Simulation summary

At the r²SCAN level, α-bismuth orthoniobate (+4.5% shear strain between [100] and [010]) (remark: doubtful) shows a hole mass (harmonic mean over directions) of 3.279 m_e. At the r²SCAN level, LaB3C3 (space group R3m) shows a density of states within about 0.2 eV of the Fermi level of 0.173 states/eV per atom. At the GGA-PBE level, ordered Mg0.5Zn0.5O (space group Pmn21) shows a lowest optical phonon at the zone centre (negative if imaginary) of 111.9 cm⁻¹. According to PET-OMat-S (machine-learned potential), RbCu4S3 (space group P4/mmm) (+3.6% shear strain between [110] and [001]) has an energy relative to the unstrained cell of 1.452 meV/atom and a shear stress of 0.699 GPa. At the r²SCAN level, SrTi2HfO6 (space group R32) (at 1.5 GPa) shows a calculated band gap of 0.00 eV. According to GGA-PBEsol, Cu2GaAlO4 (space group P-3m1) (+3.6% biaxial strain in the (10-10) plane) (remark: without LO-TO splitting) has a highest zone-center phonon of 724 cm⁻¹. At the PET-OMAD-S (machine-learned potential) level, In4PAs3 (space group P-43m) (-0.8% uniaxial strain along [111]) shows a volume of 27.4 Å³ per atom. At the DFT-LDA level, Fe3AlH (space group Pm-3m) shows a magnetic moment of 1.12 μB per atom. At the GGA-PBE level, an atomically thin sheet of vanadium(IV) telluride (VTe2) (remark: doubtful) shows a density of states within about 0.2 eV of the Fermi level of 0.601 states/eV per atom and a spin polarisation near the Fermi level of 5.97 %. At the SevenNet-l3i5 (machine-learned potential) level, ordered Hf0.75Ti0.25N (space group Pm-3m) shows a bulk modulus of 272 GPa. According to PBE+D3, PbSi3C4 (space group P-43m) (remark: doubtful: it includes the strain energy of another functional's geometry) has a formation energy of 0.29 eV per atom. At the CHGNet 0.3.0 (machine-learned potential) level, CaMg9Co2 (space group P6/mmm) (+1.6% uniaxial strain along [1-100]) shows an energy relative to the unstrained cell of 0.447 meV/atom and a uniaxial stress, positive in tension of 0.334 GPa.